| Crystal | Method | Remark | Result |
|---|---|---|---|
| P21/c MoO2(010) on P-3m1 AgScSe2(10-12) | r²SCAN+rVV10 with HSE06 band edges | this method failed a lab check: a barrier's change between two metals on one substrate | n-type barrier height 1.27 eV; p-type barrier height 0.0827 eV |
| hexagonal PtSn(10-10)/tetragonal barium trisulfide (100) interface | r²SCAN+rVV10 with HSE06 band edges | this method failed a lab check: a barrier's change between two metals on one substrate | n-type barrier height 0.598 eV; p-type barrier height 1.85 eV |
| orthorhombic scandium monosilicide (010)/rhombohedral copper aluminum oxide (01-12) interface | r²SCAN+rVV10 with HSE06 band edges | this method failed a lab check: a barrier's change between two metals on one substrate | n-type barrier height 1.04 eV; p-type barrier height 2.46 eV |
| copper(111) contact to 1L MoSSe (Se side down) | r²SCAN+rVV10 with HSE06 band edges | this method failed a lab check: a barrier's change between two contacts, against spectra | n-type barrier height 0.693 eV; p-type barrier height 1.25 eV |
| face-centered cubic aluminum(100)/orthorhombic cadmium diphosphide (100) interface | r²SCAN+rVV10 with HSE06 band edges | this method failed a lab check: a barrier's change between two metals on one substrate | n-type barrier height 1.02 eV; p-type barrier height 1.09 eV |
| In(101) on SrSnO3(001) (orthorhombic perovskite structure) | r²SCAN+rVV10 with HSE06 band edges | - | n-type barrier height 0.359 eV |
| cubic lanthanum hexaboride (111)/orthorhombic aluminum tetraoxycarbide (110) interface | r²SCAN+rVV10 with HSE06 band edges | this method failed a lab check: a barrier's change between two metals on one substrate | n-type barrier height 2.56 eV; p-type barrier height 2.65 eV |
| gold(110) contact to 1L antimonene | r²SCAN+rVV10 with HSE06 band edges | this method failed a lab check: a barrier's change between two contacts, against spectra | n-type barrier height 0.751 eV; p-type barrier height 0.718 eV |
| monolayer WSSe (Se side down) on Mo(111) | r²SCAN+rVV10 with HSE06 band edges | this method failed a lab check: a barrier's change between two contacts, against spectra | n-type barrier height 0.725 eV; p-type barrier height 1.20 eV |
| gold(110) contact to 1L α-In2Se3 (octahedral indium down) | r²SCAN+rVV10 with HSE06 band edges | this method failed a lab check: a barrier's change between two contacts, against spectra | n-type barrier height -0.473 eV; p-type barrier height 2.01 eV |
| amorphous Hf0.7Si0.3O1.71N0.19 on 4H-SiC | r²SCAN with hybrid band edges | a learned potential made the glass; this method failed a lab check: barrier for electrons | ΔEc (Hf0.7Si0.3O1.71N0.19 relative to 4H-SiC) 1.22 eV |
| P63/mmc Mg(0001) on P63/mmc MoSe2(0001) | r²SCAN+rVV10 with HSE06 band edges | this method failed a lab check: a barrier's change between two metals on one substrate | n-type barrier height 0.508 eV; p-type barrier height 0.893 eV |
| cubic TbHg(111)/rhombohedral Sr3P2O8(0001) interface | r²SCAN+rVV10 with HSE06 band edges | this method failed a lab check: a barrier's change between two metals on one substrate; 4f levels left out | n-type barrier height 1.82 eV; p-type barrier height 5.71 eV |
| orthorhombic scandium digermanide (010)/hexagonal magnesium telluride (11-20) interface | r²SCAN+rVV10 with HSE06 band edges | this method failed a lab check: a barrier's change between two metals on one substrate | n-type barrier height 1.41 eV; p-type barrier height 1.70 eV |
| P213 PtAl(110) on F-43m InAs(110) | r²SCAN+rVV10 with HSE06 band edges | this method failed a lab check: a barrier's change between two metals on one substrate | n-type barrier height -0.336 eV; p-type barrier height 0.627 eV |
| palladium(001) on a rock salt-structured barium oxide (001) substrate | r²SCAN+rVV10 with HSE06 band edges | - | n-type barrier height 1.57 eV |